compound & space group & system & theory & remark & result \\
\hline
tetragonal Ni$_2$Mn & I4$_1$/amd & (001)-oriented surface, t$_{film}$ = 21.5 Å & LDA & doubtful: it includes the strain energy of another functional's geometry & surface energy σ 2.66 J/m2 \\
triclinic Mo$_9$Ta$_2$ & P-1 & - & r2SCAN+SOC & - & DOS near E$_F$ (about ±0.4 eV) 0.477 states/eV per atom \\
orthorhombic Al$_2$Ga$_6$PNAs$_6$ & Amm2 & - & r2SCAN & - & volume per atom 20.6 Å³ per atom \\
hexagonal PbPdYb & P-62m & (10-10)-oriented surface, t$_{film}$ = 6.8 Å & HSE06 & - & calculated band gap 0.00 eV \\